Computed values

manganese copper sulfide (MnCuS2) (space group #166)
functional: DFT-PBEsol
volume: 16 Å³/atom

Hf3ZrC2 (space group R-3m)
functional: DFT-r2SCAN
density of states within about 0.4 eV of the Fermi level: 0.528 states/eV per atom

NbS2 (space group R-3m), +4.5% uniaxial strain along [1-100], other dimensions held
functional: GFN1-xTB (tight binding)
density of states within about 0.2 eV of the Fermi level: 1.178 states/eV per atom
mean Fermi velocity: 1.728 10⁵ m/s
energy relative to the unstrained cell: 8.113 meV/atom
uniaxial stress, positive in tension: 3.177 GPa

Se2S (space group P1)
functional: r2SCAN+D3(BJ)
remark: doubtful
hole mass (harmonic mean over directions): 1.388 m_e

calcium indium oxide (Ca6In2O) (space group #225), biaxially strained by +1% in the (110) plane
functional: PBEsol+D3(BJ)
computed band gap: 0.0 eV

Hf-Pd-Ga-Bi compound Hf2Pd2GaBi (space group #115)
functional: DFT-r2SCAN
elastic constant C33: 189.1 GPa
elastic constant C44: 63.86 GPa
Poisson's ratio (Hill average): 0.316
longitudinal speed of sound in a polycrystal: 4.230 km/s
transverse speed of sound in a polycrystal: 2.193 km/s
elastic Debye temperature: 266.4 K

ZrSnSe2Te2 (space group #10)
functional: rVV10
mean distance from the Zr site to its 6 nearest neighbours: 2.807 Å

zirconium titanium selenide (ZrTi3Se12) (space group #8), ε_[100] = -0.5%, uniaxial
functional: HSE06+D3
computed band gap: 0.8 eV

La3RuSn (space group Pm-3m)
functional: DFT-PBEsol
volume: 31 Å³/atom

In6AlN5Sb2 (space group #160)
functional: DFT-r2SCAN
volume: 19 Å³/atom

Ru-Co-Ir compound RuCoIr6 (space group #123)
functional: DFT-r2SCAN
volume: 14 Å³/atom

rhenium fluoride (ReF6) (space group #148), P = 2 GPa
functional: DFT (LDA)
computed band gap: 0.0 eV

MoPt5Cu4 (space group P4/mmm), -2% biaxial strain in the (001) plane
functional: EAM (force field)
energy relative to the unstrained cell: 4.519 meV/atom
mean in-plane stress, positive in tension: -2.828 GPa

GaAs5Se6Te3 (space group P3m1), +3% biaxial strain in the (0001) plane
functional: B3LYP
computed smallest direct gap: 1.092 eV

ErP (space group Fm-3m), +3.6% biaxial strain in the (110) plane, other dimensions held
functional: DFT-PBEsol
remark: not the ground state
mean distance to the nearest neighbour: 2.828 Å
shortest distance from Er to its first shell of neighbours: 2.828 Å
longest distance from Er to its first shell of neighbours: 2.878 Å

C13H9BrN2O2Te (space group P21/c)
functional: rVV10
lowest optical phonon at the zone centre (negative if imaginary): 15.67 cm⁻¹